First-principles data

1. gallium aluminum telluride (Ga2AlTe3) (C2/m), wavelength: 405: HSE06 with independent particles absorption coefficient α at λ = 405 nm from the HSE06 band structure 13.00 per μm, ε∞ (HSE06-IPA) 7.87